First-principles data

GGA-PBEsol run on W diffusion in fcc Ir along the Σ3 (111) symmetric tilt grain boundary with tilt axis [11̄0] (remark: the same calculation in r2SCAN missed its lab check) finished: migration barrier of the pair of substitutional W and a vacancy on Ir sites (along [1-10]) = 3.00 eV, migration barrier of the pair of substitutional W and a vacancy on Ir sites (along [11-2]) = 3.00 eV